| Compound | Case | Method | Remark | Activation energy for reaction out of the adsorbed state from the Arrhenius equation at 250 °C [eV] | log10 of the forward prefactor in s⁻¹ at 250 °C, with the adsorbed state as the initial state | log10 k_fwd (k_fwd in s⁻¹, adsorbed reactant) at 250 °C | Decadic logarithm of the reverse reaction rate constant, k in s⁻¹, at 250 °C | log10 of the site-normalised forward rate (s⁻¹) at 250 °C, reverse step neglected |
|---|---|---|---|---|---|---|---|---|
| dried a-SiO2 substrate with strained Si exposed at the surface and free OH at 1.4 groups/nm² | reaction BCl3 → BCl2* + Cl* (opening one of the surface's Si-O bonds), 1.45 nm² cell, gas at 10 Pa | transition-state theory on r2SCAN+rVV10 | this method missed its lab check on sticking probabilities; one patch of a glass that a learned potential made; the slab has a lower form | 0.28 | 13.3 | 10.6 | -1.2 | 2.8 |